DFT results

crystal & symmetry & system & functional & remark & result \\
\hline
As2Te3 & - & Cl substituting for Te (3-fold site) in a sheet, 8.33% Cl & DFT-PBEsol & doubtful & workfunction 4.3 eV \\
Mg2MnNi3 & P63/mmc & (10-10) surface, 8.4 Å film & DFT-r2SCAN & - & DOS near E$_{F}$ (about ±0.2 eV) 0.558 states/eV per atom; DOS spin polarization near E$_{F}$ -23.22 %; maximum site-projected spin moment 3.573 μB \\
BaSb2P & C2/m & - & SCAN & doubtful: it includes the strain energy of another functional's geometry & formation energy from the elements -0.6 eV/atom \\
Hg$_{4}$MgTe$_{5}$ & R3m & - & SevenNet-l3i5 (machine-learned potential) & - & elastic constant C$_{44}$ 10.28 GPa; Voigt-Reuss-Hill Poisson ratio ν$_{VRH}$ 0.341; v$_{L}$ (polycrystal) 2.712 km/s; polycrystalline transverse sound velocity 1.334 km/s; Debye temperature derived from elastic moduli 134.3 K \\